Simulation summary

Formula  Space group  Functional  Result  experimental value
FeAl₃ (iron trialuminide)  P4₂/mnm  PBEsol, quasi-harmonic to first order  mean linear thermal expansivity at 300 K calculated with the PBEsol functional 7.2 ×10⁻⁶ K⁻¹; average α_L (PBEsol, 300–1000 K) 8.2 ×10⁻⁶ K⁻¹; Grüneisen γ (PBEsol, 300 K) 1.05; PBEsol thermal pressure coefficient at 300 K 2.46 MPa/K  FeAl3 (C2/m): linear thermal expansion coefficient = 11.4 10⁻⁶/K (293 K)
ZrPa₃S₄  Pm3̄m  PBEsol, quasi-harmonic to first order  mean linear thermal expansivity at 300 K calculated with the PBEsol functional 7.6 ×10⁻⁶ K⁻¹; average α_L (PBEsol, 300–1000 K) 8.6 ×10⁻⁶ K⁻¹; Grüneisen γ (PBEsol, 300 K) 1.71  -
ScLiS₂  R3̄m  PBEsol, quasi-harmonic to first order  mean linear thermal expansivity at 300 K calculated with the PBEsol functional 20.0 ×10⁻⁶ K⁻¹; Grüneisen γ (PBEsol, 300 K) 1.56; a-axis thermal expansion coefficient at 300 K (PBEsol) 15.6 ×10⁻⁶ K⁻¹; α_b (300 K, PBEsol) 15.6 ×10⁻⁶ K⁻¹; PBEsol linear thermal expansion coefficient along the c axis at 300 K 28.6 ×10⁻⁶ K⁻¹  -
LiNaS  P4/nmm  PBEsol, quasi-harmonic to first order  mean linear thermal expansivity at 300 K calculated with the PBEsol functional 29.3 ×10⁻⁶ K⁻¹; Grüneisen γ (PBEsol, 300 K) 1.47; PBEsol thermal pressure coefficient at 300 K 3.10 MPa/K; a-axis thermal expansion coefficient at 300 K (PBEsol) 35.1 ×10⁻⁶ K⁻¹; α_b (300 K, PBEsol) 35.1 ×10⁻⁶ K⁻¹; PBEsol linear thermal expansion coefficient along the c axis at 300 K 17.5 ×10⁻⁶ K⁻¹  -
AlMg₂BiO₆  R3  PBEsol, quasi-harmonic to first order  mean linear thermal expansivity at 300 K calculated with the PBEsol functional 8.2 ×10⁻⁶ K⁻¹; average α_L (PBEsol, 300–1000 K) 10.2 ×10⁻⁶ K⁻¹; Grüneisen γ (PBEsol, 300 K) 1.32; PBEsol thermal pressure coefficient at 300 K 3.84 MPa/K  -
half-Heusler LiMgP  F-43m  PBEsol, quasi-harmonic to first order  mean linear thermal expansivity at 300 K calculated with the PBEsol functional 14.9 ×10⁻⁶ K⁻¹; average α_L (PBEsol, 300–1000 K) 16.6 ×10⁻⁶ K⁻¹; Grüneisen γ (PBEsol, 300 K) 1.20; PBEsol thermal pressure coefficient at 300 K 2.39 MPa/K  -
Li5Te2Br  P3m1  PBEsol, quasi-harmonic to first order  mean linear thermal expansivity at 300 K calculated with the PBEsol functional 26.3 ×10⁻⁶ K⁻¹; Grüneisen γ (PBEsol, 300 K) 1.05; PBEsol thermal pressure coefficient at 300 K 1.67 MPa/K  -